First-principles data

At the PBEsol level, Pb2SnHfO6 in P4/mmm (on the lattice of Pb2SnTiO6) shows a computed E_gap of 2.4 eV.
According to PBEsol, delta′-Ti₂N ((001) biaxial strain, ε = -1.6%) has a computed E_gap of 0.0 eV.
According to HSEsol, KLaHf₂O₆ (potassium lanthanum hafnium oxide) in Fm3̄m has a computed E_gap of 4.5 eV.
According to HSE06, ordered Sc₀.₅In₀.₂₅Al₀.₂₅N in P4/mmm has a computed E_gap of 2.0 eV.
According to HSE06@PBE, ordered In₀.₅Ga₀.₅Te in P6̄m2 has a computed E_gap of 0.7 eV.
According to PBE0, Li2BiSbO6 in R3 has a computed E_gap of 3.0 eV.
At the HSE06@PBE level, an isolated sheet of ordered AlTe₀.₂₅Se₀.₆₂₅S₀.₁₂₅ shows a computed E_gap of 2.5 eV.
According to HSE06@PBE, PbCdTe₂ (lead cadmium telluride) in Pmn2₁ has a computed E_gap of 1.1 eV.